Computed values

- tetragonal V-Co-Zn compound VCo4Zn3 in No. 139: r²SCAN 3d-projected electron count per V site in the occupied bands 4.0, centroid of the occupied V 3d PDOS (E_F = 0) -2.23 eV, 3d-projected electron count per Co site in the occupied bands 8.0, centroid of the occupied Co 3d PDOS (E_F = 0) -2.02 eV, 3d-projected electron count per Zn site in the occupied bands 9.9, centroid of the occupied Zn 3d PDOS (E_F = 0) -7.23 eV
- trigonal Hf-Ta-V compound HfTa3V8 in No. 156: r²SCAN 5d-projected electron count per Hf site in the occupied bands 3.2, centroid of the occupied Hf 5d PDOS (E_F = 0) -1.31 eV, 5d-projected electron count per Ta site in the occupied bands 4.0, centroid of the occupied Ta 5d PDOS (E_F = 0) -1.45 eV, 3d-projected electron count per V site in the occupied bands 4.0, centroid of the occupied V 3d PDOS (E_F = 0) -1.19 eV
- NbSnSb in Fmmm: r²SCAN 5s-projected electron count per Sb site in the occupied bands 1.6, centroid of the occupied Sb 5s PDOS (E_F = 0) -9.79 eV, 5p-projected electron count per Sb site in the occupied bands 3.2, centroid of the occupied Sb 5p PDOS (E_F = 0) -3.46 eV
- SrRhGa4 in Pmma: r²SCAN 4d-projected electron count per Rh site in the occupied bands 8.4, centroid of the occupied Rh 4d PDOS (E_F = 0) -3.00 eV, 4s-projected electron count per Ga site in the occupied bands 1.2, centroid of the occupied Ga 4s PDOS (E_F = 0) -6.19 eV, 4p-projected electron count per Ga site in the occupied bands 2.2, centroid of the occupied Ga 4p PDOS (E_F = 0) -3.12 eV
- trigonal lead bismuth selenide Pb5Bi2Se8 in No. 164: r2SCAN+rVV10 6s-projected electron count per Pb site in the occupied bands 1.9, barycentre of the filled part of the Pb 6s band referenced to the valence band edge E_v -7.49 eV, 6p-projected electron count per Pb site in the occupied bands 1.6, 6s-projected electron count per Bi site in the occupied bands 2.0, barycentre of the filled part of the Bi 6s band referenced to the valence band edge E_v -10.63 eV, 6p-projected electron count per Bi site in the occupied bands 2.3
- orthorhombic Sc-Pd compound Sc3Pd in No. 71: r²SCAN 3d-projected electron count per Sc site in the occupied bands 1.8, centroid of the occupied Sc 3d PDOS (E_F = 0) -1.26 eV, 4d-projected electron count per Pd site in the occupied bands 9.3, centroid of the occupied Pd 4d PDOS (E_F = 0) -3.78 eV
- monoclinic Hf-Nb-Pt compound HfNbPt4 in No. 12: r²SCAN 5d-projected electron count per Hf site in the occupied bands 2.9, centroid of the occupied Hf 5d PDOS (E_F = 0) -3.09 eV, 4d-projected electron count per Nb site in the occupied bands 4.0, centroid of the occupied Nb 4d PDOS (E_F = 0) -3.20 eV, 5d-projected electron count per Pt site in the occupied bands 8.9, centroid of the occupied Pt 5d PDOS (E_F = 0) -3.31 eV
- monoclinic La2WO4(TeO3)2 in No. 15: r²SCAN 5s-projected electron count per Te site in the occupied bands 1.3, barycentre of the filled part of the Te 5s band referenced to the valence band edge E_v -7.88 eV, 5p-projected electron count per Te site in the occupied bands 1.9, barycentre of the filled part of the Te 5p band referenced to the valence band edge E_v -4.00 eV, 2p-projected electron count per O site in the occupied bands 4.9, barycentre of the filled part of the O 2p band referenced to the valence band edge E_v -2.35 eV
- trigonal Pd-Cu-Al compound PdCuAl3 in No. 156: r²SCAN 4d-projected electron count per Pd site in the occupied bands 9.3, centroid of the occupied Pd 4d PDOS (E_F = 0) -4.85 eV, 3d-projected electron count per Cu site in the occupied bands 9.7, centroid of the occupied Cu 3d PDOS (E_F = 0) -4.32 eV, 3p-projected electron count per Al site in the occupied bands 2.3, centroid of the occupied Al 3p PDOS (E_F = 0) -4.09 eV
- orthorhombic La-Ag-Al compound La6Ag5Al in No. 65: r²SCAN 5d-projected electron count per La site in the occupied bands 2.2, centroid of the occupied La 5d PDOS (E_F = 0) -1.76 eV, 4f-projected electron count per La site in the occupied bands 0.1, centroid of the occupied La 4f PDOS (E_F = 0) -1.41 eV, 4d-projected electron count per Ag site in the occupied bands 9.7, centroid of the occupied Ag 4d PDOS (E_F = 0) -5.07 eV
- triclinic bismuth cadmium cobalt oxide Bi2CdCoO6 in No. 1: r2SCAN+U 3d-projected electron count per Co site in the occupied bands 7.1, barycentre of the filled part of the Co 3d band referenced to the valence band edge E_v -2.72 eV, 2p-projected electron count per O site in the occupied bands 5.1, barycentre of the filled part of the O 2p band referenced to the valence band edge E_v -3.05 eV
- rock-salt YbTe: r2SCAN+rVV10 5d-projected electron count per Yb site in the occupied bands 1.7, 4f-projected electron count per Yb site in the occupied bands 13.9, centroid of the occupied Yb 4f PDOS (E_F = 0) -0.23 eV, 5s-projected electron count per Te site in the occupied bands 1.5, centroid of the occupied Te 5s PDOS (E_F = 0) -12.15 eV, 5p-projected electron count per Te site in the occupied bands 4.5
- orthorhombic Ca-In-Bi compound Ca6In5Bi in No. 65: r²SCAN 6p-projected electron count per Bi site in the occupied bands 4.4, centroid of the occupied Bi 6p PDOS (E_F = 0) -2.42 eV
- NaCaZnScSi4O12 in C2: r²SCAN 2p-projected electron count per O site in the occupied bands 5.2, barycentre of the filled part of the O 2p band referenced to the valence band edge E_v -2.76 eV
- orthorhombic GeH2SI2 in No. 36: r2SCAN+rVV10 5p-projected electron count per I site in the occupied bands 5.3, barycentre of the filled part of the I 5p band referenced to the valence band edge E_v -1.82 eV
- rhombohedral LiPaCSe in No. 166: r²SCAN 6d-projected electron count per Pa site in the occupied bands 2.7, 5f-projected electron count per Pa site in the occupied bands 1.5, barycentre of the filled part of the Pa 5f band referenced to the valence band edge E_v -1.55 eV, 2p-projected electron count per C site in the occupied bands 2.9, barycentre of the filled part of the C 2p band referenced to the valence band edge E_v -1.88 eV, 4p-projected electron count per Se site in the occupied bands 4.9